With r2SCAN molecular dynamics, we obtain for one impact of a neutral 25 eV Ar atom on WS$_{2}$ monolayer (normal incidence, on a line 0.49 Å from S at the top and 1.42 Å from W 1.6 Å below the top, slab at 0 K, depth measured down from the highest host atom, negative above it) (remark: one trajectory, not a mean) a kinetic energy of the impinging particle at a simulation time of 1.2 fs of 25.01 eV, a kinetic energy of the impinging particle at a simulation time of 7.1 fs of 24.89 eV, a kinetic energy of the impinging particle at a simulation time of 13.1 fs of 23.79 eV, a kinetic energy of the impinging particle at a simulation time of 19.4 fs of 18.27 eV, a kinetic energy of the impinging particle at a simulation time of 25.6 fs of 8.34 eV and a kinetic energy of the impinging particle at a simulation time of 29.6 fs of 4.30 eV.
Calculations on the dissociation of adsorbed HCOOH into adsorbed HCOO and H on C$_{6}$H$_{6}$-precovered Mo(321) (1.2 C$_{6}$H$_{6}$ per nm²) (in-plane cell area 1.67 nm²) with harmonic transition-state theory on optB88-vdW//rev-vdW-DF2 (remark: the same calculation in rev-vdW-DF2 missed its lab check on clean surfaces' barriers) yield a log10 k$_{fwd}$ (s⁻¹) at 200 °C of 8.6, a log10 k$_{fwd}$ (s⁻¹) at 300 °C of 9.3, a log10 k$_{fwd}$ (s⁻¹) at 400 °C of 9.8 and a log10(k$_{rev}$/s⁻¹) at 300 °C, per site at unit coverages of -5.2.
With r2SCAN+rVV10, we obtain for a surface Al atom (bonded to F and 3 O; 1.6 Å below the adsorbate-free surface's top heavy atom) beside intact adsorbed AlMe2(OiPr) on amorphous Al$_{2}$O$_{3}$ with a surface fluorine density of 7.2 nm⁻² (adsorbed at a surface density of 0.90 × 10¹⁴ per cm²) (remark: one small patch, and a learned potential made the glass; the surface is metastable, as it has a lower form; a bond of the surface opens) an Al-F bond distance of 1.65 Å, a minimum Al–O bond length of 1.76 Å and a longest Al-O bond distance of 1.85 Å.
With rev-vdW-DF2 on r2SCAN+rVV10 geometries, we obtain for the reaction In-O + HF → In-F + H-O of one molecule with one In-O bond in amorphous InGaZnO$_{4}$ network (one In–O bond (2.2 Å, chosen for a low saddle-point energy), In under attack 5-fold coordinated by O, leaving O shared by 2 Zn and 2 In at 103°, 104° and 105° to the bond) (remark: the same calculation in r2SCAN+rVV10 missed its lab check on reaction energies; a learned potential made the glass; other bonds change too; the search is unsure in glasses with a metal; the molecule falls apart with no barrier; includes a lasting rearrangement of the glass) a reaction energy relative to the gas-phase molecule and the pristine glass (negative = exothermic) of -0.82 eV.
Calculations on the reaction 1/2 S2(g) → S(surface) on bare Rh(111) following sulfur adsorption, 5.4 × 10¹⁴ cm⁻² S added (surface area of 0.75 nm² per cell) with rev-vdW-DF2//r2SCAN+rVV10 (remark: r2SCAN+rVV10 missed its lab check; r2SCAN+rVV10's magnetism here may be an artefact) yield an average reaction energy from zero to this coverage of -3.05 eV and a ΔE$_{r}$ averaged over the coverage interval starting at 4.0 nm⁻² and ending at this coverage of -2.96 eV.
Calculations on Si cluster model Si(OH)$_{3}$-SiF$_{3}$ undergoing Si-Si oxidation by aqueous peroxyacetic acid (1 M etchant, +3 explicit H2O, multi-step oxidation) with ωB97M-V/SMD//B3LYP-D4 (remark: this method missed its lab check) yield an electronic energy of the reactant complex relative to the isolated reactants of -53.5 kJ/mol, an electronic energy ΔE of transition state 1 (hydrogen transfer and Si–O bond formation) referenced to the free reactants of -34.8 kJ/mol, an electronic energy of the intermediate relative to separated reactants, bond intact of -56.7 kJ/mol, a ΔE(TS2) relative to separated reactants, Si-O formation with Si-Si and O-O cleavage and H transfer of -30.8 kJ/mol and a relative electronic energy of the product complex (separated reactants set to zero) of -644.8 kJ/mol.
Calculations on AlH(CH$_{3}$) adsorbed on the CH$_{3}$-precovered (7.5 nm⁻²), Al/Ni-terminated NiAl(110) surface (in-plane cell area 0.94 nm²) with r2SCAN+rVV10//rev-vdW-DF2 (remark: the same calculation in rev-vdW-DF2 missed its lab check on clean surfaces; the layer rearranges into a lower form than its reference) yield an E$_{form}$ (ref. Al(s), CH$_{4}$(g)) of -0.40 eV and a ΔE$_{ads}$ relative to the clean surface (positive = weaker adsorption) of 0.27 eV.
With PBE0-D3(BJ)/SMD//B3LYP-D4, we obtain for the aqueous cleavage of the Si-O bond of Si(OH)3-OAs(OH)2 (a cluster model of arsenic-doped oxide) by HO2⁻ (keeping its O-O bond) (3 additional explicit water molecules, 1 M etchant, associative mechanism) (remark: this method missed its lab check) a complexation free energy at 25 °C (reactant complex minus separated reactants) of -20.4 kJ/mol, a Gibbs free energy of the first transition state (Si-O bond formation) relative to the separated reactants at 25 °C of 24.4 kJ/mol, a Gibbs energy of the addition intermediate at 25 °C measured from the isolated reactants of 10.5 kJ/mol, a ΔG(isolated reactants → transition state 2) for cleavage of the Si–O bond at 25 °C of 31.3 kJ/mol and a Gibbs free energy of the product complex relative to the separated reactants at 25 °C of -13.7 kJ/mol.